According to SG4, Au13Cu2 (P-1) (remark: doubtful) has a density of states within about 0.4 eV of the Fermi level of 0.271 states/eV per atom.
At the r2SCAN+D4 level, the neutral B_Al defect in Mg3AlB8 (P6/mmm) (cell size N_atoms = 48) shows a density of states within about 0.4 eV of the Fermi level of 0.188 states/eV per atom.
According to r2SCAN+rVV10, Cu substituting for Ni in InNiSn (F-43m) (1 in 8) has a density of states within about 0.4 eV of the Fermi level of 0.344 states/eV per atom.
At the HSE level, the In_Mg defect in MgRh2 (Fd-3m) (substitution level 1/8) shows a density of states within about 0.4 eV of the Fermi level of 0.564 states/eV per atom.
According to GGA-PBEsol, the Ti_Zr defect (site 2 of 2) in ScZr3Rh12 (P4/mmm) (substitution level 1/6) has a density of states within about 0.4 eV of the Fermi level of 0.914 states/eV per atom.
According to GGA-PBEsol, Nb substituting for Ti in TiAl3 (C2/m) (1 in 9) (remark: doubtful: it relaxed to a cell whose proportions differ from the given one's by over 8%) has a density of states within about 0.4 eV of the Fermi level of 0.560 states/eV per atom.
According to optB88-vdW, the S_N defect in Mo3Pd2N (P4132) (substitution level 1/4) has a density of states within about 0.4 eV of the Fermi level of 0.597 states/eV per atom.
According to HSE, vanadium on the Zr site (6-fold site) in Zr3W3Al2C4 (P-3m1) (substitution level 1/12) has a density of states within about 0.4 eV of the Fermi level of 0.302 states/eV per atom.
At the GGA-PBEsol level, Mg5HfAu6 (P-1) shows a density of states within about 0.4 eV of the Fermi level of 0.364 states/eV per atom.
According to HSE, the Co_Pd defect in TiPd (P4/mmm) (substitution level 1/16) has a density of states within about 0.4 eV of the Fermi level of 0.900 states/eV per atom.
According to r2SCAN+rVV10, a neutral Pt vacancy (next to 7 Mg, 1 Mn and 4 Pt) in Mg5MnPt6 (Immm) (24-atom cell) has a density of states within about 0.4 eV of the Fermi level of 0.260 states/eV per atom, a spin polarisation near the Fermi level of -8.26 %, a net spin moment of the cell of 9.036 μB and a largest spin moment on one atom of 4.224 μB.
According to r2SCAN+SOC, NiCu3 (R-3m) has a density of states within about 0.4 eV of the Fermi level of 0.597 states/eV per atom.
At the r²SCAN level, the In_Pd defect (site 2 of 3) in Pd5AuAl6 (P2/m) (substitution level 1/20) shows a density of states within about 0.4 eV of the Fermi level of 0.240 states/eV per atom.
At the HSE level, Y5SnTe4 (I4/m) shows a density of states within about 0.4 eV of the Fermi level of 0.412 states/eV per atom.
According to HSE, the Ag_Cu defect (site 1 of 2) in Cu3Si (Pmmn) (substitution level 1/24) has a density of states within about 0.4 eV of the Fermi level of 0.213 states/eV per atom.
According to MS0, the neutral Vac_Ca defect in Ca3Mg4 (P63/m) (cell size N_atoms = 28) has a density of states within about 0.4 eV of the Fermi level of 0.707 states/eV per atom.
According to AM05, the Zr_Ga defect in L12 Fe3Ga (substitution level 1/8) has a density of states within about 0.4 eV of the Fermi level of 0.770 states/eV per atom, a spin polarisation near the Fermi level of -37.65 %, a net spin moment of the cell of 54.01 μB and a largest spin moment on one atom of 2.301 μB.
According to GGA-PBEsol, TiRhZn (P-3m1) has a density of states within about 0.4 eV of the Fermi level of 0.576 states/eV per atom.
According to MS1, the neutral Vac_Pt defect (next to 2 Ge and 10 Pt) in Pt7Ge (Fm-3m) (cell size N_atoms = 32) has a density of states within about 0.4 eV of the Fermi level of 0.897 states/eV per atom.
At the v2-sregTM level, the Ga_In defect (site 1 of 2) in In4BSb5 (Cm) (substitution level 1/12) shows a density of states within about 0.4 eV of the Fermi level of 0.066 states/eV per atom.
At the HISS level, Ti3Pt (Pm-3n) shows a density of states within about 0.4 eV of the Fermi level of 0.819 states/eV per atom.
At the HSE level, PtCd4 (I4/m) shows a density of states within about 0.4 eV of the Fermi level of 0.219 states/eV per atom.
According to OFR2, NbMo2Pt2Si6 (Cm) has a density of states within about 0.4 eV of the Fermi level of 0.496 states/eV per atom.
According to HSE, the Al_B defect (next to 3 N) in B5N4As (Imm2) (substitution level 1/25) (remark: doubtful: the cell isn't fully relaxed) has a density of states within about 0.4 eV of the Fermi level of 0.004 states/eV per atom.
According to LDA, the Ge_Al defect in NiCu2Al (I4/mmm) (20% Ge-doped) has a density of states within about 0.4 eV of the Fermi level of 0.419 states/eV per atom.
According to HISS, the Cu_Zn defect (8-fold site) in BaMg6Zn4 (P-6m2) (substitution level 1/12) has a density of states within about 0.4 eV of the Fermi level of 0.353 states/eV per atom.
According to LDA, the neutral Au_i defect in AuSnSb (F-43m) (cell size N_atoms = 24) has a density of states within about 0.4 eV of the Fermi level of 0.389 states/eV per atom.
According to HSE, the neutral La_Pd defect (9-fold site) in LaPdTl (P31m) (cell size N_atoms = 27) has a density of states within about 0.4 eV of the Fermi level of 0.545 states/eV per atom.
According to HSE, the C_O defect in rutile-type IrO2 (6.25% C-doped) has a density of states within about 0.4 eV of the Fermi level of 0.311 states/eV per atom.
At the r²SCAN level, Fe3Co3Ni4 (P3m1) shows a density of states within about 0.4 eV of the Fermi level of 0.789 states/eV per atom, a spin polarisation near the Fermi level of -66.10 % and a largest spin moment on one atom of 2.810 μB.
According to r²SCAN, BaLa5Sb6 (C2/m) has a density of states within about 0.4 eV of the Fermi level of 0.556 states/eV per atom.
At the PBEsol+SOC level, the Ti_Sc defect in Sc2Co3Ga (R-3m) (substitution level 1/8) shows a density of states within about 0.4 eV of the Fermi level of 1.233 states/eV per atom.